Computed values

Ba2HfS4 (No. 139)
functional: r²SCAN
calculated Kane parameter Ep for the transition across the lowest direct bandgap: 0.00 eV

Cs2GeI4 (No. 63)
functional: PBE
net spin moment: 0.00 Bohr magnetons per atom

La2V2C3 (C2/m)
functional: r²SCAN
Fermi velocity (RMS average): 2.28 10⁵ m/s

LiSiBO4 (No. 82)
functional: r2SCAN+rVV10
formation energy from the elements: -2.81 eV/atom

TaO2(ClO2) (No. 4)
functional: r²SCAN
high-frequency relative permittivity: 3.91
frequency of the lowest Γ-point optical mode: 49 cm^-1
ω_max(Γ) with LO–TO splitting: 945 cm^-1
total width of the hyperbolic bands: 611 cm^-1
lowest polar transverse optical phonon frequency ωTO: 80 cm^-1

KPtSi (No. 62)
functional: r2SCAN+rVV10
optical transmission window width above the lowest-energy plasmon: 0.00 eV
energy width of the hyperbolic regime: 0.91 eV
chroma C*: 24
CIE L*: 66
CIE a*: 4
b* color value (+ yellow, − blue): 24

KGdS4 (P4/nbm)
functional: r²SCAN
density: 3.81 g/cm³
signed distance to the hull of all other phases (positive above): 14 meV per atom
cohesive energy Ec: 4.20 eV/atom

Ru2Al3 (No. 139)
functional: r²SCAN
net spin moment: 0.00 Bohr magnetons per atom

Mg6PdAl2 (No. 189), compare: mixture
functional: PBE
volume per atom (PBE): 19.84 Å^3/atom
formation energy (DFT-PBE): -0.190 eV/atom

WTc2Sn (No. 225)
functional: phonons alone in r2SCAN, at 300 K
300 K mean free path of conduction electrons: 10.2 nm

ZnSn(BO3)2 (No. 148)
functional: PBEsol, fully quasi-harmonic
mean linear thermal expansion coefficient at 300 K (full QHA, PBEsol): 7.2 ppm/K

K2AuH3 (C2/c)
functional: HSE06
calculated direct gap Eg^dir: 1.83 eV